Calculated properties

* 4H-SiC (space group P63mc), B on Si's site next to B on Si's site, in its lowest form at each charge: HSE (remark: the pair may not be bound; not checked against measurements) defect level E(-1/-2) − E_v, hydrostatic strain with ΔV/V₀ = -1.5% 1.096 eV, defect level E(-1/-2) − E_v, hydrostatic strain with ΔV/V₀ = +1.5% 1.176 eV, (-1/-2) charge transition level above the VBM at -2% biaxial strain in the (001) plane 0.949 eV, (-1/-2) charge transition level above the VBM at +2% biaxial strain in the (001) plane 1.206 eV, thermodynamic transition level (-1/-2) relative to the valence band maximum, uniaxial stress along [100] giving -1% strain, energetically preferred orientation 1.074 eV, thermodynamic transition level (-1/-2) relative to the valence band maximum, uniaxial stress along [100] giving +1% strain, energetically preferred orientation 1.156 eV
* amorphous In-Ga-Zn oxide (In:Ga:Zn = 1:3:6), nearest metal to an H on metal at an O vacancy holding one H (charge -1; with two electrons trapped on metals): r2SCAN ΔSCF (remark: not checked against measurements; a learned potential made the glass; without the cell's charged background, about 0.2 eV higher per unit of positive charge; some sites may ionize in a larger cell; most sites are probably less stable than at charge +1) Ga 2p binding energy minus its mean value in the defect-free film (averaged over 6 Ga sites) 0.17 eV, lowest Ga 2p chemical shift from the mean gallium binding energy in the defect-free film (6 sites where the atom is gallium) -0.26 eV, Ga 2p core-level binding energy shift relative to the Ga average in the defect-free film (maximum over 6 sites where the atom is Ga) 0.49 eV
* diamond-cubic Ge (Fd-3m) with 3.12% of its atoms replaced by Tl (1.4×10²¹ cm⁻³), periodic charge-neutral doping, pristine r2SCAN lattice constants, SOC not included, using the L-valley conduction band edge: HSE06 on r2SCAN geometries (remark: not checked against measurements) valence band edge shift due to doping (lowest split component) -1.061 eV, spectral weight in the lowest-energy level arising from valence band edge splitting 9 %, dopant-induced energy shift of the second-lowest-lying state split from the valence-band edge 0.270 eV, share of the valence-band-edge spectral weight in the second-lowest split level 89 %
* clean InN(10-10) surface, reaction Ga (adatom) + In (top layer) → Ga (top layer) + In (adatom) (an adatom's exchange into the top layer), periodic surface cell, 1.61 nm²: rev-vdW-DF2//r2SCAN+rVV10 (remark: not checked against measurements) reaction energy -0.91 eV, ΔE_r to the product at the lowest-energy site found -1.18 eV
* Pca2₁ Hf0.25Zr0.75O2 with an uncompensated oxygen-vacancy concentration of 4.69% of the O sublattice, stress-free, one Zr24Hf8O61 SQS, monodomain, 1 = long axis, 3 = polarization direction with fluorite as the nonpolar reference: DFT-LDA (remark: not checked against measurements) piezoelectric strain constant d33 -6.7 pm/V, piezoelectric strain constant d31 0.3 pm/V, piezoelectric strain constant d32 -2.2 pm/V, piezoelectric strain constant d15 -1.7 pm/V, piezoelectric strain constant d24 8.3 pm/V, d33,f of a substrate-clamped film along the c axis -7.42 pm/V
* the reaction Al(CH3CH(CH2)CH3)F2* → AlF2* + CH3CH(CH2)CH3* on Al-terminated γ-TiAl(110): rev-vdW-DF2 Al-C bond length in the transition state (breaking bond) 2.77 Å, ν_imag of the transition state (magnitude, slab frozen) 29 cm^-1, q_ads(TS), net Bader charge -1.43 e, zero-point energy correction to the forward activation energy -0.02 eV
* amorphous-phase InGaZnO4, O atom (neighbours Ga at 1.84 Å (which has 4 O), In at 2.10 Å (6 O), In at 2.20 Å (5 O)), defect-free quenched configuration #5, spectral broadening 1 eV, measured ZnO peak used as the energy calibration standard: r2SCAN with half a core hole (remark: not checked against measurements; a learned potential made the glass) O K-edge absorption cross section at the 1st of 4 peaks 0.95 Mb, absolute height of the 2nd of 4 peaks in the oxygen K-edge absorption spectrum 0.94 Mb, photoabsorption cross-section σ at the 3rd of 4 O K-edge peaks 0.97 Mb, oxygen K-edge X-ray absorption cross section at peak 4 of 4 0.46 Mb
* gas-phase dissociation Sn(O)Me2 → Sn(O)Me + CH3: r2SCAN-D4//ωB97X-D3(BJ) (remark: not checked against measurements) dissociation energy at 0 K 2.01 eV
* beta-Si3N4 (space group P63/m), Pd on Si's site, net spin 1 μB at charge -3 and 0 μB at charge -4: HSE (remark: an unsure charge correction) E(3-/4-) - E_VBM 4.55 eV, E_CBM - E(3-/4-) 1.22 eV
* polar orthorhombic (Pca21) Hf0.5Zr0.5O2 with Si on 6.25% of the cation sites and uncompensated vacancies on 1.56% of the O sites, stress-free, one quasi-random Hf15Zr15Si2O63 cell: r2SCAN+rVV10 average transverse effective charge Z*_T of Si 3.58 e, average transverse effective charge Z*_T of Hf 5.26 e, average transverse effective charge Z*_T of Zr 5.25 e, average transverse effective charge Z*_T of O -2.62 e
* the reaction SiHN(CH3)2* → SiN(CH3)2* + H* on Si-terminated hexagonal MoSi2(10-11): harmonic transition-state theory on rev-vdW-DF2 (remark: this method missed its lab check on barriers) log10(k_1/s⁻¹), forward step, T = 200 °C 5.0, log10(k_1/s⁻¹), forward step, T = 300 °C 6.5, log10(k_1/s⁻¹), forward step, T = 400 °C 7.6, log10 k_b (s⁻¹ per site, unit coverages) at 300 °C 2.7
* Al-doped Si3Ge (P-4m2, 3.12% of Ge sites substituted, 3.8×10²⁰ cm⁻³), neutral dopants arranged periodically in an ordered alloy, fixed undoped r2SCAN cell, without spin-orbit interaction: r²SCAN (remark: the same calculation in HSE06 missed its lab check) theoretical ΔE_g (undoped host, same hole density, jellium background) 0.008 eV, optical mass of the pristine host at the same hole density with compensating jellium 0.324 m_e, bare plasma energy of the undoped host with the same number of holes in jellium 1.27 eV